Simulation summary

Rh [Fm-3m], triangular Rh islands of 6 atoms on the (111) surface, non-reconstructed, each a single atomic layer continuing the substrate stacking, 6×6 surface unit cell, one A-step terminated (square microfacets), one B-step terminated (triangular microfacets); RPBE on rescaled PBEsol geometries (remark: not checked against measurements; includes the corners and the periodic images); energy of the A-step island relative to the B-step island: 278 meV; energy difference between A-step and B-step islands (E_A − E_B) per atomic spacing of perimeter: 26.8 meV